Computed values

When tetragonal WOBr₄ (space group #79) is calculated with r2SCAN+rVV10 shifted to the HSE06 gap, the calculated onset above band gap is 0.00 eV, the onset of direct absorption at 10 per μm is 1.96 eV, the direct absorption at 589 nm is 17 per μm and the efficiency of an ideal solar cell 0.5 μm thick by direct absorption is 26.8 %.

When monoclinic K₃SiTe₃ (space group #12) is calculated with DFT-HSE06, the calculated least direct gap is 2.88 eV, the calculated band gap with spin-orbit coupling is 2.54 eV and the calculated least direct gap with spin-orbit coupling is 2.76 eV.